Computed values

formula; space group; system; functional; remark; log10 of the equilibrium defect concentration per lattice site at 400 °C in the stoichiometric crystal; log10 ceq (per lattice site) at 400 °C, Al-rich by 0.2 at.%; log10 ceq (per lattice site) at 400 °C, Ta-rich by 0.2 at.%
Al3Ta; I4/mmm, #139; Ta_Al antisite paired with an Al interstitial, minimum-energy arrangement from the configurations searched, D022-type crystal; RPBE + dilute-defect thermodynamics with r2SCAN vibrations; not checked against measurements; -34.0; -39.5; -29.8